DFT results

| compound | space group | functional | result |
|---|---|---|---|
| Au3Cu12Ni | P4/mmm | DFT (r2SCAN) | nearest-neighbour Cu–Cu distance 2.49 Å; nearest-neighbour bond length d(Ni–Cu) 2.49 Å; nearest-neighbour bond length d(Cu–Au) 2.62 Å |
| Ag4BrF3 | Cmmm | DFT (r2SCAN) | electric field gradient V_zz at Br -6.64 ×10²¹ V/m²; Br quadrupolar asymmetry parameter η_Q 0.26; magnitude of C_Q(Br) 49.6 MHz; position of the highest-frequency peak in the bromine NQR spectrum 25.1 MHz |